Within r2SCAN ΔSCF on r2SCAN+rVV10 geometries, a surface Co atom (bonded to 9 Co, and to C of the adsorbate; 0.1 Å above the adsorbate-free surface's top heavy atom; one of 5 alike) beside the adsorbed product of the step ZnEt* → Zn* + Et* (earlier: ZnEt2 dissociates at its bond to Et) on clean Co(0001) surface (coverage 1.19 per nm²) (remark: its lab check passed, but had no case like this; its calibration, in a metal, may not carry over; the product may have lower forms; about the mean of a spin-split line) is found to have a core-level Co 2p3/2 binding energy (from the Fermi level, calibrated to one measured line) of 778.35 eV.